Calculated properties

| compound | case | functional | remark | result |
|---|---|---|---|---|
| decomposition of adsorbed Si(CH3)3(OC(CH3)(CHC(CH3)(O))) to adsorbed acetylacetonate and adsorbed Si(CH3)3 on Ru(0001) | acac: acetylacetonate | harmonic transition-state theory on RPBE//rev-vdW-DF2 | the reactant is unbound in this method, so this means little | log10 of the forward rate constant in s⁻¹ at 200 °C -1.8; log10 of the forward rate constant in s⁻¹ at 300 °C 0.5; log10 of the forward rate constant in s⁻¹ at 400 °C 2.2 |
| step in which adsorbed CH3NC(CH3)O and adsorbed O react to give adsorbed CH3C(O)NCH2 and adsorbed OH on Ir(111) | - | harmonic transition-state theory on optB88-vdW//rev-vdW-DF2 | the same calculation in rev-vdW-DF2 missed its lab check on barriers | base-10 logarithm of the per-site forward rate constant in s⁻¹ at 200 °C and unit coverages -3.5; base-10 logarithm of the per-site forward rate constant in s⁻¹ at 300 °C and unit coverages -0.8; base-10 logarithm of the per-site forward rate constant in s⁻¹ at 400 °C and unit coverages 1.2; lg(k_rev/s⁻¹) at 300 °C, site-normalised, unit coverages 2.0 |